| Formula | Space group | Functional | Result |
|---|---|---|---|
| Th5PSe4 | #87 | the RPA on the volume (on r²SCAN's orbitals) | V_0 (RPA) 25.59 Å³/atom |
| LaFe2H6 | #191 | r2SCAN | ΔE_f -0.35 eV per atom |
| Mn3Ni9Ga4 | #123 | PBEsol+DMFT at 600 K with a fixed double counting, paramagnetic | paramagnetic DMFT band gap 0.0 eV; largest instantaneous local magnetic moment along one axis from DMFT 3.65 μ_B; maximum persistent local magnetic moment along one axis in the paramagnetic state (DMFT) 3.49 μ_B |
| CaB2C6 | Fmm2 | G0W0 from r²SCAN, before the exciton | computed QP gap E_g (G₀W₀, no e–h interaction) 1.05 eV |